DFT results

Formula	Space group	System	Theory	Remark	Result
monoclinic HfO2	P21/c	Y on Hf's site, charge +1, spin 1, about C1 symmetry, nucleus: O with 3 Hf at 2.05 to 2.16 Å, 2.67 Å from the atom with the most spin	HSE06	a lower, rearranged state exists	¹⁷O A-tensor eigenvalue of smallest magnitude 0.59 MHz; oxygen-17 hyperfine interaction tensor eigenvalue with the middle absolute value -0.74 MHz; ¹⁷O principal hyperfine coupling constant (largest in magnitude) -13.5 MHz; A<sub>iso</sub>^core(¹⁷O) 4.17 MHz
gas-phase reaction Ir(allyl)(C2H4)2 + NH3 → Ir(NH2)(C2H4)2 + propene	-	-	ωB97M-V//PBE0-D3(BJ)	not checked against measurements; the barrier from the reactants' complex may be much higher	enthalpy of activation at 298 K (one step, relative to separated reactants) 115.1 kJ mol⁻¹; Gibbs free energy of activation at 298 K and 1 bar (one step, relative to separated reactants) 167 kJ mol⁻¹; Gibbs free energy of activation at 500 K and 1 bar (one step, relative to separated reactants) 201 kJ mol⁻¹; Gibbs free energy of activation at 700 K and 1 bar (one step, relative to separated reactants) 235 kJ mol⁻¹
amorphous Si3N4 with 4.3 NH2 and 4.3 NH per nm², carrying the product of Mo(C6H6)2 → Mo(C6H6)* + C6H6	-	reaction Mo(C6H6)* + H2 → Mo(H2)* + C6H6 (with the co-reactant's H-H bond parted), 1.16 nm² cell	optB88-vdW//r2SCAN+rVV10	not checked against measurements; its edge-sharing tetrahedra may be unusually reactive; one patch of a glass that a learned potential made; the precursor's own reaction is doubtful; the slab has a lower form	net reaction energy with reactants and products at infinite separation 2.40 eV
gas-phase ion-pair formation e⁻ + TiCpCl3 → TiCl3⁻ + Cp⁺ + e⁻	-	-	r2SCAN-D4//ωB97X-D3(BJ)	not checked against measurements	reaction threshold energy from thermochemistry at 0 K 9.57 eV
Al(acetylacetonate)(CH<sub>3</sub>)/CoAl(110) (Al/Co-terminated)	-	acac: acetylacetonate	rev-vdW-DF2	the program warned about an electronic state	shortest interfacial Al–Co bond, adsorbate Al to surface Co 2.43 Å; shortest bond from adsorbate Al to surface Al 2.71 Å; shortest interfacial C–Co bond, adsorbate C to surface Co 2.06 Å; shortest interfacial O–Al bond, adsorbate O to surface Al 1.89 Å; shortest interfacial C–Al bond, adsorbate C to surface Al 2.50 Å; Al-C bond length of the adsorbed species 1.96 Å
second transition state in the aqueous cleavage of the Si-O bond of Si(OH)3-OHf(OH)3 (a cluster model of a silicate of Hf) by OH⁻	-	3 further explicit waters, etchant at 1 mol/L, associative path; at this point: H transfer	ωB97M-V/SMD//B3LYP-D4	-	WBI(Si–O_leaving) 0.59; net atomic charge of the silicon centre from intrinsic atomic orbitals 1.88 e; IAO atomic charge on the departing O atom -0.84 e
rutile titanium dioxide	-	W at the Ti position, charge +1, spin 1/2, about D2h symmetry, nucleus: O with 2 Ti at 1.96 to 2.00 Å and 1 W at 1.98 Å, 1.98 Å from the atom with the most spin, mean of 4 alike	r2SCAN on HSE06 geometries	the sign means little, as η is near 1	¹⁷O C<sub>Q</sub> -1.48 MHz
bare RuAl(110)	-	surface Ru atom (bonded to 6 Al and 4 Ru, and to Cl and In of the adsorbate; 0.1 Å above the adsorbate-free surface's top heavy atom) beside reacted InCl3 (split into ClIn (on Ru) and 2 × Cl (on Al and Ru)), coverage 1.00 per nm²	r2SCAN+rVV10	other products may be lower	minimum Ru–Al bond length 2.52 Å; longest Ru–Al bond length 2.68 Å; shortest Ru–Ru bond 2.91 Å; length of the longest ruthenium–ruthenium bond 3.10 Å; Ru–Cl bond length to the adsorbate 2.45 Å; Ru–In bond length to the adsorbate 3.24 Å
amorphous ternary oxide containing gallium and zinc in a mole ratio of 1 to 1	-	Ga atom (bonded to 4 O; 3.38 Å from the defect) at interstitial H (charge -1; as H on metal; nearest metals Zn at 1.7 Å, Zn at 1.8 Å, Ga at 2.5 Å, Zn at 3.1 Å and Ga at 3.3 Å)	r2SCAN	such values missed their lab check; a learned potential made the glass; usually not the lowest form at this charge	⁷¹Ga QCC (C_Q) -16.7 MHz; η<sub>Q</sub> 0.27
a-InGaZnO<sub>4</sub> (cooling rate 3 K/ps)	-	Ga atom (bonded to 4 O; 2.47 Å from the defect) at an O vacancy holding one H (charge -1; as H on metal; the missing O was bonded to 3 In; nearest metals In at 1.9 Å, In at 1.9 Å, In at 2.0 Å, Zn at 2.9 Å and Ga at 3.5 Å)	r2SCAN	such values missed their lab check; a learned potential made the glass; metals trap two of the electrons, and in HSE06 such forms are almost never as stable as charge +1; includes a lasting rearrangement of the glass	⁷¹Ga QCC (C_Q) 27.0 MHz; η<sub>Q</sub> 0.32
gaseous MoF4(OH)⁻	-	triplet, anion of: tetrafluoro(hydroxo)molybdenum	PBE0-D3(BJ)//ωB97X-D3(BJ)	the singlet is spin-contaminated, so the true gap is probably about twice this	relative electronic energy of the singlet (triplet = 0) 0.39 eV
SiF<sub>2</sub>CH<sub>3</sub>* → SiFCH<sub>3</sub>* + F* on C49 TiSi<sub>2</sub>(021) (Si-terminated, a < c < b setting)	-	-	optB88-vdW//rev-vdW-DF2	not checked against measurements	energy of reaction with all species adsorbed separately 0.21 eV